Calculated properties

Calculations on Co (P6$_{3}$/mmc) (in tension along [10-10], other stresses relaxed) with PBEsol (remark: not checked against measurements; approximate; only a few wavevectors were tested) yield a Cauchy stress at the first lattice instability (elastic type) of 24.1 GPa and a critical engineering tensile strain ε$_{c}$ for the first lattice instability of 10.4 %.
Calculations on an H atom (of a hydroxyl; nearest O at 0.971 and 2.14 Å; its O has Ga at 2.03 Å (which has 5 O), Ga at 2.10 Å (5 O), In at 2.31 Å (6 O)) at interstitial H (charge +1; as a hydroxyl; nearest metals Ga at 2.5 Å, In at 2.6 Å, Ga at 2.6 Å, Ga at 2.7 Å and In at 2.8 Å) in amorphous In-Ga-O with In:Ga = 1:1 with r2SCAN (remark: such values missed their lab check, which had only other elements; a learned potential made the glass; includes a lasting rearrangement of the glass) yield a ²H NMR quadrupolar coupling parameter C_Q of 0.274 MHz and a η (EFG) of 0.04.
Calculations on vacancy-assisted Fe migration in TaN (P$\bar{6}$m2) (on Ta's site, paired with a vacancy of Ta, rich limits set by the pure elements or spontaneous vacancies, ignoring other compounds) with RPBE on r2SCAN geometries (remark: the same calculation in r2SCAN missed its lab check; diffusion in real samples may be far faster) yield an activation energy of diffusion with equilibrium vacancies, Ta-rich of 5.60 eV and an activation energy of diffusion with equilibrium vacancies, N-rich of 3.71 eV.
With ωB97M-V//ωB97X-D3(BJ), we obtain for ScCl$_{3}$ + Si$_{2}$Cl$_{6}$ → Sc(SiCl$_{3}$)Cl$_{2}$ + SiCl$_{4}$ (silylation, gas phase) (remark: not checked against measurements) a ΔH‡(298 K) relative to separated reactants on the singlet surface of 64.6 kJ mol⁻¹.
With r2SCAN+rVV10, we obtain for the band of the symmetric Ru-C stretch of C bonded to O and Ru (one mode per cell) at the reacting site after the step Ru(chd)(CO)3 → Ru(chd)(CO)2* + CO (chd = 1,3-cyclohexadiene) on β-Si$_{3}$N$_{4}$(0001) (NH$_{2}$: 6.0 nm⁻², NH: 6.0 nm⁻²) (1.5 nm² cell) (remark: the product may have lower forms) a mean bond distance of the stretching bonds of 1.882 angstrom and a Cartesian force constant of the bonded pair projected onto the bond axis of 11.2 eV/Å².
Calculations on a Ge dangling bond bonded to two Si atoms and one Ge atom near the interface between SiO$_{2}$ and fully relaxed Si$_{0.75}$Ge$_{0.25}$(001) (1.4 Å into the Si0.75Ge0.25 from interface 1, total charge 0, reaction: Ge• + HF → Ge-F + H) with r2SCAN (remark: one path at one site in one model; the released atom ends up bonded, not free; not checked against measurements) yield a forward reaction barrier of 1.66 eV, a backward barrier of 1.12 eV and a reaction energy, ΔE of 0.54 eV.
Calculations on the reaction AlCl3(g) + H* → AlCl2* + HCl(g) (exchange with a surface group; the molecule's Cl atom bonds to the surface group's H atom, and the rest of the molecule stays on the surface) at a surface In atom on InN(0001) surface with hydrogen adatoms (H on three top atoms in four, 1.30 nm² cell) with HSE06-D3(BJ)//r2SCAN+rVV10 (remark: not checked against measurements) yield an adsorption energy before reaction, E(adsorbed) − E(separated) of -1.87 eV, an overall reaction energy, from separated reactants to separated products of -0.50 eV, a reaction energy to the adsorbed product state, referenced to the separated reactants, before desorption of -0.76 eV and a desorption energy of the gas-phase product of 0.26 eV.
Calculations on bulkward diffusion of F at RuSi(110) with the CsCl structure (Ru/Si termination) (1.4 F atoms/nm², from its most stable site up to 2.15 Å deep to that 2.15 to 4.3 Å deep) with BEEF-vdW + harmonic transition-state theory on rescaled rev-vdW-DF2 geometries and vibrations (remark: not checked against measurements; the shallow and deep sites lie at nearly one depth; a host atom moved far off its site; metastable, as a structure with a displaced host atom lies lower; rough, as the saddle is mainly a motion of other atoms) yield a log₁₀ rate constant (s⁻¹) at 200 °C of 12.7, a log₁₀ rate constant (s⁻¹) at 300 °C of 12.7 and a log₁₀ rate constant (s⁻¹) at 400 °C of 12.7.
With r2SCAN+rVV10, we obtain for one H2 molecule in Si-rich hydrogenated amorphous silicon nitride (a-SiN:H, 13 at.% H, Si$_{52}$N$_{56}$H$_{16}$ supercell) (at one cell's bottleneck, in a ring of 7 Si and 5 N atoms, centred 1.3 Å from the nearest atom of the undisturbed glass, closest contact H to H 1.54 Å) (remark: the glass is a bond-switching model) a length of the diffusive jump over the energy barrier of 3.8 angstrom, a net displacement of the most displaced host atom in the barrier-crossing event of 0.6 angstrom, an energy barrier for that single jump from its higher-energy side at coarser settings of 0.22 eV and an energy barrier for that single jump from its lower-energy side at coarser settings of 2.36 eV.
Calculations on the gas-phase dissociation NiH(dmamp) → NiH + dmamp (dmamp: 1-dimethylamino-2-methyl-2-propoxo) with PBE0-D3(BJ)//ωB97X-D3(BJ) (remark: not checked against measurements) yield a D_0 of 3.53 eV.
With r2SCAN ΔSCF on r2SCAN+rVV10 geometries, we obtain for a surface Hf atom (bonded to 6 O, and to F of the adsorbate; 3.1 Å below the adsorbate-free surface's top heavy atom) beside reacted CF2 (turned into CHF2 (with H from the slab, on Hf and O)) on am-HfO$_{2}$ with a surface OH concentration of 6.7 per nm² (coverage 0.84 per nm²) (remark: its lab check passed, but had no case like this; one small patch, and a learned potential made the glass; its calibration, in a metal, may not carry over; other products may be lower; less sure for a transition metal in a compound) a Hf 4f7/2 core ionization energy (relative to the vacuum level of the surface with no adsorbate, calibrated using one experimental peak) of 21.15 eV.
With LAK on r2SCAN geometries, we obtain for an O atom (bonded to 1 In and 3 Zn; 3.29 Å from the defect) at an O vacancy holding one H (charge +1; as H on metal; the missing O was bonded to 1 In, 1 Ga and 1 Zn; nearest metals Ga at 1.9 Å, Zn at 2.2 Å, Zn at 2.7 Å, In at 3.0 Å and Ga at 3.7 Å) in amorphous indium gallium zinc oxide with an atomic ratio of In:Ga:Zn = 2:1:2 (remark: such values missed their lab check; a learned potential made the glass) a ¹⁷O quadrupole coupling C_Q (eQV_zz/h) of -2.71 MHz.
Calculations on Ge on La's site next to interstitial H in hexagonal La2O3 (P-3m1) (charge +1, spin 1/2, about Cs symmetry, nucleus: Ge with 4 O at 1.86 to 1.93 Å, part of the defect and with the most spin) with PBEsol on HSE06 geometries (remark: this charge is never the stable one) yield a C$_{Q}$(⁷³Ge) of 20.7 MHz and a Voronoi spin population of the atom of 0.310 electrons.
Calculations on Mn interstitial migration in Nb (Im$\bar{3}$m) with PBEsol on r2SCAN geometries (remark: not checked against measurements; a lower path may be missing; activation energies built on it missed their lab check) yield a migration barrier in all three dimensions of 0.12 eV.
Calculations on the aqueous oxidation of the Si-H bond of Si(SiH3)(OH)2-H (a cluster model of silicon) by H2O2 with HF (3 further explicit waters, etchant at 1 mol/L, its parts already together, multistep oxidation) with ωB97M-V/SMD//B3LYP-D4 (remark: this method missed its lab check) yield an electronic energy of the pre-reaction complex with respect to the separated reactants of -40.3 kJ mol⁻¹, a ΔE$_{elec}$ of TS1 (Si–O formation, 2 H transfers) vs. separated reactants of 12.8 kJ mol⁻¹, an electronic energy change on forming the intermediate adduct from the isolated reactants of 4.4 kJ mol⁻¹ and a relative electronic energy of the product complex (separated reactants set to zero) of -524.6 kJ mol⁻¹.
Calculations on AlH3(N(CH3)3) adsorbed on Al/Cu-terminated η2-CuAl(001) (axes b < c < a) with rev-vdW-DF2 yield a shortest Al–Cu bond length between adsorbate and surface of 2.49 angstrom, a shortest bond from adsorbate Al to surface Al of 2.65 angstrom, a shortest H–Al bond length between adsorbate and surface of 1.73 angstrom, an Al–N bond length in the adsorbate of 2.08 angstrom, a longest C–N bond in the adsorbed species of 1.49 angstrom and a longest Al–H bond in the adsorbed species of 1.81 angstrom.
Calculations on the gas-phase ion-pair formation e⁻ + V(NtBu)H3 → VH3⁻ + NtBu⁺ (rearranged) + e⁻ with B2GP-PLYP-D3(BJ)//ωB97X-D3(BJ) (remark: not checked against measurements; the double hybrid and the other functionals disagree) yield a minimum energy thermochemically required for the reaction at 0 K of 9.78 eV.
With rev-vdW-DF2//r2SCAN+rVV10, we obtain for the reaction SiH3(g) + H* → SiH4(g) (abstraction by a radical) at a surface Si atom on H-terminated 3C-SiC(001)-(2×1) (1.52 nm² cell) (remark: r2SCAN+rVV10 missed its lab check on barriers; a barrierless path may exist) an energy barrier measured from the adsorbed state of 0.13 eV, an E$_{TS}$ − E(separated reactants) of -0.13 eV, a reverse barrier from the adsorbed products of 0.32 eV and an effective energy barrier including the desorption step (largest climb from any state to any later state) of 0.14 eV.
With HISS, we obtain for an O vacancy near the interface of SiO2 on Ge(001) (0.7 Å into the amorphous SiO2 from interface 2, at a site bonded to 1 Ge + 1 Si) (remark: one site in one model; one charge is only metastable; the same calculation in HSE06 missed its lab check) a Fermi energy relative to the Ge VBM at which charge states +2 and +1 are equally stable of -0.22 eV, a Fermi energy relative to the Ge VBM at which charge states +2 and 0 are equally stable of -0.87 eV and a Fermi energy relative to the Ge VBM at which charge states +1 and 0 are equally stable of -1.52 eV.
With r2SCAN ΔSCF on r2SCAN+rVV10 geometries, we obtain for a surface Zr atom (bonded to 6 O, and to O of the adsorbate; 1.1 Å below the adsorbate-free surface's top heavy atom) beside the adsorbed product of the step O-H* + Ti(OiPr)4 → O-Ti(OiPr)3* + iPrOH on hydroxylated monoclinic ZrO$_{2}$ (001) facet with 7.5 μ-OH groups per nm² (coverage 0.93 per nm²) (remark: its lab check passed, but had no case like this; its calibration, in a metal, may not carry over; the product may have lower forms; less sure for a transition metal in a compound) a Zr 3d5/2 core ionization energy (relative to the vacuum level of the surface with no adsorbate, calibrated using one experimental peak) of 186.50 eV.
With DD-PBE0 on HSE06 geometries, we obtain for Zr at the Y position in cubic Y$_{2}$O$_{3}$ (charge 0, spin 1/2, on the Y site with 6 O at a mean 2.28 Å, about C3 symmetry, nucleus: Y with 6 O at 2.25 to 2.33 Å, 3.52 Å from the atom with the most spin, mean of 3 alike) a Voronoi spin population of the atom of 0.003 electrons.
With RPBE//rev-vdW-DF2, we obtain for H transfer from CH$_{3}$OH* to hfac* to form Hhfac* and CH$_{3}$O* on the Rh(100) surface (Hhfac: hexafluoroacetylacetone (enol), hfac: hexafluoroacetylacetonate) (remark: not checked against measurements) a reaction energy E$_{rxn}$, non-interacting separate adsorbates of -0.11 eV.
Calculations on an O atom (bonded to 1 Ga and 3 Zn; 3.20 Å from the defect) at an O vacancy (charge +2; the missing O was bonded to 1 In, 1 Ga and 2 Zn; nearest metals Zn at 2.1 Å, Zn at 2.3 Å, Ga at 2.3 Å, In at 2.6 Å and Ga at 2.9 Å) in amorphous indium gallium zinc oxide with an atomic ratio of In:Ga:Zn = 1:1:4 with HSE06 on r2SCAN geometries (remark: such values missed their lab check; a learned potential made the glass) yield a ¹⁷O quadrupole coupling C_Q (eQV_zz/h) of -2.89 MHz.
Calculations on Hf at the Al position neighboring Ga at the Al position in θ-Al$_{2}$O$_{3}$ (in its lowest form at each charge) with HSE06 (remark: not checked against measurements) yield a relaxation volume at charge -1, Fermi level at the top of the valence band of 13.7 Å³, a V$_{rel}$ (q = -1, E$_{F}$ = CBM) of 6.4 Å³, a ∂E^f/∂ε$_{biax}$, (001) plane, tensile ε > 0, q = -1, E$_{F}$ = VBM of -205 meV/% and a rate of change of formation energy with axial tensile strain, stress applied along [100] only, charge -1, electron chemical potential at the valence band maximum of -23 meV/%.
Calculations on Sn on Ga's site with added H (charge +2; 2.0 Å into the amorphous InGaZnO4 from the interface; nearest its centre are O at 1.5 Å, O at 1.7 Å and H at 1.8 Å) in a stack of amorphous InGaZnO$_{4}$ with an amorphous Al$_{2}$O$_{3}$ overlayer with PBEsol on HSE06 geometries (remark: atoms' shifts narrowly missed their lab check; one small model of the interface; includes a wider rearrangement of the stack) yield a defect-induced initial-state ΔE$_{B}$(O 1s) for one atom at a distance of 1.5 Å from the defect center of 0.66 eV, a defect-induced initial-state ΔE$_{B}$(O 1s) for one atom at a distance of 1.7 Å from the defect center of 0.20 eV, a defect-induced initial-state ΔE$_{B}$(O 1s) for one atom at a distance of 2.1 Å from the defect center of 1.54 eV, a defect-induced initial-state ΔE$_{B}$(Zn 2p) for one atom at a distance of 2.2 Å from the defect center of 0.67 eV, a defect-induced initial-state ΔE$_{B}$(O 1s) for one atom at a distance of 2.4 Å from the defect center of 0.75 eV and a defect-induced initial-state ΔE$_{B}$(Ga 2p) for one atom at a distance of 2.9 Å from the defect center of 0.41 eV.
Calculations on the reaction O-H* + SiHMe(OEt)2 → O-SiHMe(OEt)* + EtOH (first ligand exchange) on α-cristobalite SiO2(101) with 4.9 single silanols per nm² (1.63 nm² cell) with HSE06-D3(BJ)//r2SCAN+rVV10 with a CCSD(T) cluster correction (remark: r2SCAN+rVV10 missed its lab check on barriers) yield a reaction barrier with respect to the adsorbed initial state of 1.28 eV, a barrier height measured from the separated reactants of 0.21 eV, a reverse barrier from the adsorbed products of 1.32 eV and an overall E$_{a}$ (max. rise from any state to a later state, incl. desorption) of 1.28 eV.
Calculations on a 2-atom Sn cluster on the bare GaAs(110) surface (lowest form found, unreacted with the surface) with rev-vdW-DF2 (remark: the same calculation in r2SCAN+rVV10 missed its lab check) yield an E$_{b}$/n relative to isolated adatoms (positive = attractive) of 0.18 eV and a ΔE for detaching one adatom to infinite separation on the surface of 0.37 eV.
With rev-vdW-DF2 on r2SCAN+rVV10 geometries, we obtain for one CO2 molecule in non-crystalline GeS$_{2}$ (at one cell's bottleneck, centred 2.52 Å from the nearest atom of the undisturbed glass, closest contact O to S 2.88 Å) (remark: not checked against measurements; a learned potential made the glass; the barrier is only a lower bound for its path) a permeation barrier (highest point on the lowest-barrier path through the glass, relative to the free gas) of 0.45 eV and a diffusion energy barrier ΔE$_{diff}$ (top of the easiest pathway through the glass, with the lowest-energy site as zero) of 0.77 eV.
With LDA, we obtain for perovskite-phase CaTiO$_{3}$ with 2 gadolinium substituted for calcium and 1 calcium vacancy for every 8 formula units (lowest arrangement found, stress-free, space group Pm, pseudocubic axes a ≤ b ≤ c) (remark: the same calculation in r2SCAN+rVV10 missed its lab check; the perovskite cell's tilts and polarity may come from its cation order; the cell is polar, so this may be a frozen ferroelectric's response) an a-axis soft-mode frequency of 130 cm-1, a soft-mode frequency ω$_{s}$ in the b direction of 108 cm-1, a soft phonon frequency for polarization along c of 178 cm-1, a soft-mode dielectric strength normalised to the sum over all polar phonons (E ∥ a) of 0.16, a soft-mode share of the b-axis lattice permittivity of 0.16 and a ratio of the soft-mode dielectric strength to the ionic permittivity along c of 0.13.
Calculations on hafnium replacing tungsten at the 71-degree mixed (1/2)⟨111⟩ dislocation in W (Im$\bar{3}$m) (Burgers vector 1/2⟨111⟩, line along ⟨111⟩, glide plane (110), one defect per 8.2 Å of line) with PBEsol yield a Hf nearest-neighbour distance in bulk of 2.77 angstrom and a Löwdin partial charge of Hf in bulk material of -0.13 e.
With PBEsol, we obtain for Ag at the Σ11 (113)[1-10] symmetric tilt grain boundary in bcc Mo (1.01 solute atoms per nm²) (remark: the same calculation in r2SCAN missed its lab check) a min. E$_{seg}$, E(most stable segregation site) − E(most stable site in bulk Mo) of -1.32 eV.
With LAK ΔSCF on r2SCAN geometries, we obtain for a Zn atom (neighbours O at 1.95, 2.02 and 2.02 Å; H at 1.60 Å; nearest metal Zn at 2.77 Å; 1.6 Å from the defect) at an O vacancy holding one H (charge +1; as H on metal; the missing O was bonded to 1 In and 2 Zn; nearest metals Zn at 1.8 Å, Zn at 1.9 Å, In at 2.4 Å, In at 3.4 Å and Zn at 3.5 Å) in amorphous In-Zn oxide (In:Zn = 1:1) (remark: not checked against measurements; a learned potential made the glass; without the cell's charged background, about 0.2 eV higher per unit of positive charge) a Zn 2p core-level binding energy shift relative to the Zn average in the defect-free film of 0.40 eV.